First-principles data

| compound | symmetry | case | functional | remark | result |
|---|---|---|---|---|---|
| hafnium monocarbide | Fm-3m, No. 225 | dissolved W, element-rich limits at μi = μi(pure element) or where a vacancy formation energy reaches zero, other compounds neglected | optB86b-vdW on r²SCAN geometries | the same calculation in r2SCAN missed its lab check; this route is in doubt | activation energy for Hf-vacancy-mediated diffusion at equilibrium under Hf-rich conditions, referenced to the most stable site 13.74 eV; activation energy for Hf-vacancy-mediated diffusion at equilibrium under C-rich conditions, referenced to the most stable site 12.32 eV |
| hafnium diboride | P6/mmm, No. 191 | dissolved Li, element-rich limits at μi = μi(pure element) or where a vacancy formation energy reaches zero, other compounds neglected | RPBE on r²SCAN geometries | the same calculation in r2SCAN missed its lab check; may not be converged with the cell's size; this route is in doubt | activation energy for Hf-vacancy-mediated diffusion at equilibrium under Hf-rich conditions, referenced to the most stable site 9.55 eV; activation energy for Hf-vacancy-mediated diffusion at equilibrium under B-rich conditions, referenced to the most stable site 6.61 eV |